Q: What does DFT-r2SCAN give for NiZrHf in Fmmm, no. 69?
A: The Zr quadrupolar coupling constant C_Q (absolute value) is 45.1 MHz, the position of the highest-frequency peak in the zirconium NQR spectrum is 12.3 MHz, the EFG V_zz (Ni) is -1.54 ×10²¹ V/m², the Ni quadrupolar asymmetry parameter η_Q is 0.56, the Ni quadrupolar coupling constant C_Q (absolute value) is 6.04 MHz and the position of the highest-frequency peak in the nickel NQR spectrum is 3.18 MHz.

Q: What does r²SCAN+rVV10 give for La2MgCBi in P4/mmm, no. 123?
A: The Mg quadrupolar coupling constant C_Q (absolute value) is 23.3 MHz, the position of the highest-frequency peak in the magnesium NQR spectrum is 7.00 MHz, the EFG V_zz (C) is 2.24 ×10²¹ V/m², the C quadrupolar asymmetry parameter η_Q is 0.00, the EFG V_zz (Bi) is -29.9 ×10²¹ V/m² and the Bi quadrupolar asymmetry parameter η_Q is 0.00.

Task: estimate the r²SCAN+rVV10 result for AlIn2AsSe3 in Cm, no. 8.
Answer: As quadrupolar coupling constant C_Q (absolute value) 59.3 MHz and position of the highest-frequency peak in the arsenic NQR spectrum 32.1 MHz

Task: estimate the r²SCAN+rVV10 result for SnMnCu2Te4 in I-42m, no. 121.
Answer: Mn quadrupolar coupling constant C_Q (absolute value) 2.65 MHz, position of the highest-frequency peak in the manganese NQR spectrum 0.794 MHz, EFG V_zz (Sn) -0.47 ×10²¹ V/m², Sn quadrupolar asymmetry parameter η_Q 0.35, EFG V_zz (Te) 41.3 ×10²¹ V/m² and Te quadrupolar asymmetry parameter η_Q 0.04

Task: estimate the DFT-r2SCAN result for AuLaCa in P-62m, no. 189.
Answer: La quadrupolar coupling constant C_Q (absolute value) 23.9 MHz and position of the highest-frequency peak in the lanthanum NQR spectrum 5.09 MHz

Q: What does DFT-r2SCAN give for AlMnCrC in P-3m1, no. 164?
A: The Mn quadrupolar coupling constant C_Q (absolute value) is 5.87 MHz, the position of the highest-frequency peak in the manganese NQR spectrum is 1.76 MHz, the EFG V_zz (Al) is -3.14 ×10²¹ V/m², the Al quadrupolar asymmetry parameter η_Q is 0.00, the Al quadrupolar coupling constant C_Q (absolute value) is 11.1 MHz and the position of the highest-frequency peak in the aluminum NQR spectrum is 3.34 MHz.

Task: estimate the DFT-r2SCAN result for MgNa4Ge2S6 in C2, no. 5.
Answer: Ge quadrupolar coupling constant C_Q (absolute value) 28.8 MHz and position of the highest-frequency peak in the germanium NQR spectrum 4.79 MHz

Task: estimate the r²SCAN+rVV10 result for C7H5Br2NO in P212121, no. 19.
Answer: N quadrupolar coupling constant C_Q (absolute value) 3.89 MHz and position of the highest-frequency peak in the nitrogen NQR spectrum 3.33 MHz

Task: estimate the r²SCAN+rVV10 result for SrLa2Te4 in Cmcm.
Answer: La quadrupolar coupling constant C_Q (absolute value) 19.7 MHz and position of the highest-frequency peak in the lanthanum NQR spectrum 4.19 MHz

Task: estimate the r²SCAN+rVV10 result for CaKI3 in Cmcm, no. 63.
Answer: Ca quadrupolar coupling constant C_Q (absolute value) 0.374 MHz and position of the highest-frequency peak in the calcium NQR spectrum 0.077 MHz

Q: What does DFT-r2SCAN give for OsCs2O2F4 in I4/mmm, no. 139?
A: The O quadrupolar coupling constant C_Q (absolute value) is 4.93 MHz, the position of the highest-frequency peak in the oxygen NQR spectrum is 1.48 MHz, the EFG V_zz (F) is 15.5 ×10²¹ V/m² and the F quadrupolar asymmetry parameter η_Q is 0.18.

Task: estimate the DFT-r2SCAN result for ordered ScZr0.5Ti0.5N2 in P2/m, no. 10.
Answer: Ti quadrupolar coupling constant C_Q (absolute value) 3.61 MHz and position of the highest-frequency peak in the titanium NQR spectrum 0.742 MHz